First-principles data

| formula | symmetry | case | method | remark | directional harmonic mean hole mass ⟨1/m_h*⟩⁻¹ [mₑ] |
|---|---|---|---|---|---|
| Ge6H14O5 | C2 | external pressure of 3 GPa | r2SCAN+D3(BJ) | doubtful | 1.594 |